DFT results

formula & symmetry & case & theory & formation energy [eV per atom] & expt. \\
\hline
GdSc$_3$O$_6$ & R$\bar{3}$m, #166 & - & DFT-r2SCAN & -3.59 & - \\
LaY$_3$O$_6$ & Ia$\bar{3}$, #206 & spin polarization neglected & r²SCAN+rVV10 & -3.85 & - \\
BaMnCrO6 & P-3m1 & - & r²SCAN+U & -2.17 & - \\
Mg$_3$Mo$_2$O$_6$ & C2/c, #15 & - & r²SCAN+U & -2.49 & - \\
Ba$_2$Sb$_2$Te$_5$ & C222$_1$, #20 & - & DFT-r2SCAN & -0.91 & - \\
Ag2Ta2Se5 & P1 & - & r²SCAN+rVV10 & -0.59 & - \\
silver orthovanadate (Ag$_3$VO$_4$) & Pnma, #62 & - & HSEsol & -1.13 & - \\
BiMoS$_3$ & P6$_3$mc, #186 & - & r²SCAN+rVV10 & -0.46 & - \\
Cu$_2$Ru$_2$O$_5$ & P1, #1 & - & DFT-r2SCAN & -0.91 & - \\
MgNiFeRuO6 & R3 & - & r²SCAN+U & -1.69 & - \\
Th3Pt4Sb4 & P-43m & - & DFT-r2SCAN & -1.00 & - \\
YCu$_5$O$_4$ & P2/c, #13 & - & r²SCAN+rVV10 & -1.31 & - \\
Ni3Cr4NbO12 & R3 & - & r²SCAN+U & -2.07 & - \\
Ag$_4$CoS$_3$ & R$\bar{3}$, #148 & - & r²SCAN+rVV10 & -0.10 & - \\
Hf$_3$O$_7$ & C2/m, #12 & - & r²SCAN+rVV10 & -3.43 & - \\
S & Pnnm & - & r²SCAN+D4 & 0.01 & S (monoclinic β, P21/c): formation enthalpy = 0.3 kJ/mol (relative to rhombic sulfur) \\
scandium aluminate (ScAlO$_3$) & P6$_3$cm, #185 & - & r²SCAN+U & -3.66 & - \\
ScCoNi$_3$As$_4$ & P2$_1$/m, #11 & - & r²SCAN+rVV10 & -0.47 & - \\
Ba$_2$LaTi$_3$H$_3$O$_6$ & P6$_3$/mmc, #194 & spin polarization neglected & DFT-r2SCAN & -2.46 & - \\
Mn$_7$OsIr$_2$Ga$_2$ & P$\bar{4}$m2, #115 & - & DFT-r2SCAN & -0.36 & - \\
CoInSn$_2$ & Aea2, #41 & - & DFT-r2SCAN & 0.07 & - \\
Sr$_3$FeN$_3$ & P2$_1$/c, #14 & - & DFT-r2SCAN & -0.74 & - \\
Cr2SnSe5 & C2/m & - & r²SCAN+rVV10 & -0.68 & - \\
La$_6$MnTe$_2$ & P$\bar{6}$2m, #189 & - & DFT-r2SCAN & -0.78 & - \\
corundum-type rhodium(III) oxide & - & spin polarization neglected & DFT-r2SCAN & -0.89 & Rh2O3 (phase not stated): formation enthalpy = -91.5 kcal/mol (298 K) \\
β-gallium selenide & - & - & r²SCAN+rVV10 & -0.68 & GaSe (phase not stated): formation enthalpy = -161.2 kJ/mol, or -0.8354 eV/atom \\
Fe2CuGe & P4/mmm & - & DFT-r2SCAN & -0.02 & - \\
TaWOs$_4$Al$_2$ & P4/mmm, #123 & - & DFT-r2SCAN & -0.42 & - \\
MgScGaO$_4$ & Imma, #74 & - & r²SCAN+U & -3.02 & - \\
YRhGaSb$_3$ & C2/m, #12 & - & r²SCAN+rVV10 & -0.54 & - \\
La2NiMnO6 & P-1 & - & r²SCAN+U & -2.75 & - \\
corundum-type iridium(III) oxide & - & spin polarization neglected & DFT-r2SCAN & -0.48 & - \\